First-principles data

When Ge on Si's site near the interface of HfO2/SiO2 on Si(001) (1.2 Å into the amorphous SiO2 from interface 2, the first interface of SiO2 with HfO2, at a site bonded to 4 O) is calculated with HISS (remark: one site in one model; shallow levels aren't counted; includes a wider rearrangement of the stack), the preferred charge state for a Fermi level at the Si valence-band edge is 0.00 e and the equilibrium defect charge for the Fermi level at EC of Si is -2 e.